DFT results

* SrCuP [P63/mmc], Ni substituting for Cu, 25% Ni: RPBE density of states N(E) averaged over approximately E_F ± 0.4 eV 0.256 states/eV per atom
* tetragonal RuRhAl₂ [P4/mmm, No. 123], Au replacing Rh, 12.5% Au substitution: PBEsol density of states N(E) averaged over approximately E_F ± 0.4 eV 0.327 states/eV per atom
* orthorhombic Ta₃CN₂ [Amm2, No. 38]: WC density of states N(E) averaged over approximately E_F ± 0.4 eV 0.252 states/eV per atom
* orthorhombic Au₂Ag₇Sn₃ [Amm2, No. 38]: PBE density of states N(E) averaged over approximately E_F ± 0.4 eV 0.284 states/eV per atom
* trigonal CuZnO₂ [P3m1, No. 156]: LDA density of states N(E) averaged over approximately E_F ± 0.4 eV 0.644 states/eV per atom
* rhombohedral PdPtSTe [R3m, No. 160], Sb replacing S, 1 in every 7 substituted: r2SCAN density of states N(E) averaged over approximately E_F ± 0.4 eV 0.473 states/eV per atom
* orthorhombic Ni₃AgCu₂Sn₂ [Cmmm, No. 65]: PW91 density of states N(E) averaged over approximately E_F ± 0.4 eV 0.510 states/eV per atom
* trigonal niobium disilicide [P3₁12, No. 151], vanadium replacing Nb, 1 in every 9 substituted: PBEsol density of states N(E) averaged over approximately E_F ± 0.4 eV 0.341 states/eV per atom
* monoclinic SnGeCSi₉ [Cm, No. 8], Co replacing Si (site 6 of 9), 5.56% Co substitution: PBE density of states N(E) averaged over approximately E_F ± 0.4 eV 0.226 states/eV per atom
* fcc iridium, substitutional Cu impurity, 1 in every 27 substituted: LDA density of states N(E) averaged over approximately E_F ± 0.4 eV 0.955 states/eV per atom
* trigonal Ti₃CN₂ [P3̄m1, No. 164], Sn replacing Ti (next to 3 C and 3 N), 1 in every 12 substituted: PBEsol density of states N(E) averaged over approximately E_F ± 0.4 eV 0.363 states/eV per atom
* hexagonal NbWTe₄ [P6̄m2, No. 187]: LDA density of states N(E) averaged over approximately E_F ± 0.4 eV 0.475 states/eV per atom
* orthorhombic ordered PbGe₀.₅Si₂.₅ [Cmm2, No. 35], Al replacing Pb, 25% Al substitution: r2SCAN+rVV10 density of states N(E) averaged over approximately E_F ± 0.4 eV 0.186 states/eV per atom
* cubic tantalum [Im3̄m, No. 229], neutral vacancy, calculated in a cell of 32 atoms: PBEsol density of states N(E) averaged over approximately E_F ± 0.4 eV 1.190 states/eV per atom
* monoclinic IrPtSi₂ [Cm, No. 8], neutral vacant Ir site (site 3 of 3), calculated in a cell of 32 atoms: PBEsol density of states N(E) averaged over approximately E_F ± 0.4 eV 0.191 states/eV per atom
* hexagonal ordered Hf₀.₅Ti₀.₅B₂ [P6/mmm, No. 191], neutral vacant Ti site, calculated in a cell of 24 atoms: optB86b-vdW density of states N(E) averaged over approximately E_F ± 0.4 eV 0.177 states/eV per atom